First-principles data

Within DFT-r2SCAN, B₂Ru₅SnY₂ (space group P4/mbm, #127) is found to have a mean Bader charge (Y) of 1.64 e, a mean Bader charge (Ru) of -0.56 e, a mean Bader charge (Sn) of 0.24 e and a mean Bader charge (B) of -0.37 e.

Within DFT-r2SCAN, Mg₂Si₂Zn (space group P1̄, #2) is found to have a mean Bader charge (Mg) of 1.58 e, a mean Bader charge (Zn) of -0.11 e and a mean Bader charge (Si) of -1.53 e.

Within DFT-r2SCAN, Ca₃P₄Rh₄ (space group I4̄3m, #217) is found to have a mean Bader charge (Ca) of 1.40 e, a mean Bader charge (Rh) of -0.47 e and a mean Bader charge (P) of -0.58 e.

In₃Pt₂Y₂ (space group C2/m, #12) was studied in DFT-r2SCAN, where its mean Bader charge (Y) equals 1.72 e, its mean Bader charge (Pt) equals -1.75 e and its mean Bader charge (In) equals 0.03 e.

Within DFT-r2SCAN, Pd₃PtSn (space group Pnma, #62) is found to have a mean Bader charge (Pd) of -0.18 e, a mean Bader charge (Pt) of -0.40 e and a mean Bader charge (Sn) of 0.96 e.

Au₂BaIn₅ (space group C2/m, #12) was studied in DFT-r2SCAN, where its mean Bader charge (Ba) equals 1.31 e, its mean Bader charge (Au) equals -1.13 e and its mean Bader charge (In) equals 0.19 e.

Sr4PdTi3O12 (space group P-1) was studied in DFT-r2SCAN, where its mean Bader charge (Sr) equals 1.63 e, its mean Bader charge (Pd) equals 1.55 e, its mean Bader charge (Ti) equals 2.32 e and its mean Bader charge (O) equals -1.25 e.

CrMn₅V₄ (space group P4/mmm, #123) was studied in DFT-r2SCAN, where its mean Bader charge (V) equals 0.57 e, its mean Bader charge (Cr) equals 0.19 e and its mean Bader charge (Mn) equals -0.49 e.

Cs4ThO4 (space group C2/m) was studied in r2SCAN+rVV10, where its mean Bader charge (Cs) equals 0.75 e, its mean Bader charge (Th) equals 2.63 e and its mean Bader charge (O) equals -1.41 e.

Within DFT-r2SCAN, As₄Ni₂Pd₂TiZr₂ (space group Pm, #6) is found to have a mean Bader charge (Zr) of 1.65 e, a mean Bader charge (Ti) of 1.45 e, a mean Bader charge (Ni) of -0.11 e, a mean Bader charge (Pd) of -0.61 e and a mean Bader charge (As) of -0.83 e.

Within DFT-r2SCAN, La3ZnSn (space group C2/m) is found to have a mean Bader charge (La) of 0.92 e, a mean Bader charge (Zn) of -1.11 e and a mean Bader charge (Sn) of -1.67 e.

La₂MgZn₃ (space group P3̄m1, #164) was studied in DFT-r2SCAN, where its mean Bader charge (La) equals 1.16 e, its mean Bader charge (Mg) equals 1.37 e and its mean Bader charge (Zn) equals -1.23 e.